Calculated properties

CoPtPdMn (No. 47), under uniaxial strain of -2.4% in the [010] direction
functional: MACE-MPA-0 (machine-learned potential)
energy relative to the unstrained cell: 3.766 meV/atom
uniaxial stress, positive in tension: -3.449 GPa

MoP (P-6m2), -3% biaxial strain in the (0001) plane, other dimensions held
functional: PET-MAD-S 1.6 (machine-learned potential)
energy relative to the unstrained cell: 35.33 meV/atom
mean in-plane stress, positive in tension: -13.85 GPa